First-principles data

Crystal & Symmetry & Case & Functional & Remark & Formation energy [eV] \\
\hline
Pt3RuZr2Si4 & P-4m2, tetragonal & neutral antisite ruthenium on the platinum sublattice (RuPt) (4-fold site), 30 atoms per supercell, pure elements as reference & hybrid DFT (HSE06) & doubtful: it includes the strain energy of another functional's geometry & 1.17 \\
Mo15Ta & Pm-3m, cubic & neutral antisite tantalum on the molybdenum sublattice (TaMo) (site 1 of 4), 32-atom supercell, Ta-rich conditions & r2SCAN+SOC & - & -0.60 \\
ZrHfN2O & I4mm, tetragonal & neutral missing nitrogen atom (VN), 25 atoms per supercell, pure elements as reference & DFT-PBEsol & - & 3.97 \\
Pb2SeTe & Pmm2, orthorhombic & neutral native tellurium interstitial (Te_i), 32 atoms per supercell, pure elements as reference & DFT (LDA) & - & 1.81 \\
SnPt2Sb3 & Pm, monoclinic & neutral missing antimony atom (VSb) (site 3 of 3), 24 atoms per supercell, pure elements as reference & DFT-PBEsol & - & 2.97 \\
Zr4Hf2CN5 & Pmmm, orthorhombic & neutral missing zirconium atom (VZr) (site 1 of 3), 48 atoms per supercell, pure elements as reference & N12 & doubtful: it includes the strain energy of another functional's geometry & 4.88 \\
GeSiC & P1 & neutral H interstitial, 48-atom cell, from the pure elements & vdW-DF3-opt2 & doubtful: it includes the strain energy of another functional's geometry & 0.24 \\
Rh6BSn4 & P63/mmc, hexagonal & neutral missing tin atom (VSn) (site 1 of 3), 44 atoms per supercell, pure elements as reference & r2SCAN+SOC & doubtful: it includes the strain energy of another functional's geometry & 3.52 \\
PtNiCuAl & Pmmm & neutral H interstitial, 32-atom cell, from the pure elements & DFT (r2SCAN) & - & 0.34 \\
Zn7S5SeTe & R3m, rhombohedral & neutral missing zinc atom (VZn) (site 1 of 7), 42 atoms per supercell, pure elements as reference & DFT-PBEsol & - & 3.10 \\
BiPtCa4O & I4mm, tetragonal & neutral missing oxygen atom (VO), 35 atoms per supercell, pure elements as reference & DFT (r2SCAN) & - & 6.31 \\
IrB & P63/mmc, hexagonal & neutral missing boron atom (VB), 32-atom supercell, Ir-rich conditions & DFT-PBEsol & - & 0.32 \\
BaZnIn3 & I4mm & neutral In-on-Ba antisite, 25-atom cell, from the pure elements & DFT (LDA) & doubtful: it includes the strain energy of another functional's geometry & 3.02 \\
AlGa5N3P3 & Cm, monoclinic & neutral missing gallium atom (VGa) (next to 4 P), 36 atoms per supercell, pure elements as reference & PET-OMAD-S (machine-learned potential) & - & 2.23 \\
Ti2TaRu6Al3 & P-3m1 & neutral Ti vacancy, 36-atom cell, from the pure elements & r2SCAN+D3(BJ) & - & 5.48 \\
WB4 & P63/mmc, hexagonal & neutral hydrogen interstitial (H_i), 40-atom supercell, W-rich conditions & BEEF-vdW & doubtful: it includes the strain energy of another functional's geometry & 1.06 \\
Al6RhIr3 & P3m1, trigonal & neutral missing aluminum atom (VAl) (site 5 of 6), 30 atoms per supercell, pure elements as reference & optB88-vdW & doubtful: it includes the strain energy of another functional's geometry & 2.77 \\
Fr2HCl & R-3m, rhombohedral & neutral missing francium atom (VFr), 28 atoms per supercell, pure elements as reference & r2SCAN+D3(BJ)-ATM & doubtful: it includes the strain energy of another functional's geometry & 3.38 \\
Ga3Al3P4As2 & P3m1 & neutral Ga vacancy (site 1 of 3), 48-atom cell, from the pure elements & r2SCAN+D3(BJ) & doubtful: it includes the strain energy of another functional's geometry & 4.75 \\
AlGa3P3Sb & Pmm2, orthorhombic & neutral antisite phosphorus on the antimony sublattice (PSb), 32 atoms per supercell, pure elements as reference & mBEEF & doubtful: it includes the strain energy of another functional's geometry & -0.75 \\
Zn5Ir6Ge & Cmmm, orthorhombic & neutral missing zinc atom (VZn) (site 2 of 3), 36 atoms per supercell, pure elements as reference & MACE-MPA-0 (machine-learned potential) & - & 2.55 \\
Mo3WSe6Te2 & Imm2, orthorhombic & neutral antisite tungsten on the tellurium sublattice (WTe), 24 atoms per supercell, pure elements as reference & optB88-vdW & doubtful: it includes the strain energy of another functional's geometry & 4.38 \\
MgCd3Te4 & I-42m & neutral Cd vacancy (site 1 of 2), 40-atom cell, from the pure elements & DFT-PBEsol & doubtful & 2.68 \\
AgPdO2 & P2/m, monoclinic & neutral missing palladium atom (VPd) (4-fold site), 24 atoms per supercell, pure elements as reference & mBEEF & doubtful: it includes the strain energy of another functional's geometry & 2.79 \\
Zn2AuCaGe & I4mm, tetragonal & neutral missing gold atom (VAu), 25 atoms per supercell, pure elements as reference & DFT (r2SCAN) & - & 1.77 \\
CaLaAgSi3 & Fmmm & neutral La vacancy, 24-atom cell, from the pure elements & SevenNet-0 (machine-learned potential) & - & 3.56 \\
NiCs2P2S6 & P21/c, monoclinic & neutral antisite phosphorus on the nickel sublattice (PNi), 44 atoms per supercell, pure elements as reference & DFT (r2SCAN) & - & 2.30 \\
PbSrTeO6 & P312, trigonal & neutral native strontium interstitial (Sr_i), 27 atoms per supercell, pure elements as reference & DFT-PBEsol & - & -3.34 \\
Si2CGe & Pmc21, orthorhombic & neutral antisite germanium on the silicon sublattice (GeSi) (site 3 of 4), 32 atoms per supercell, pure elements as reference & DFT (r2SCAN) & - & 0.42 \\
In3AlAs2Sb2 & Fmm2 & neutral As vacancy, 32-atom cell, from the pure elements & DFT (r2SCAN) & - & 2.90 \\
In5GaP3As3 & Pmm2 & neutral Ga interstitial, 24-atom cell, from the pure elements & DFT (r2SCAN) & doubtful & 2.70 \\
SnHf2S5Se & - & neutral antisite selenium on the sulfur sublattice (SeS) (site 2 of 5) in a sheet, 27 atoms per supercell, pure elements as reference & DFT (LDA) & doubtful: it includes the strain energy of another functional's geometry & 0.31 \\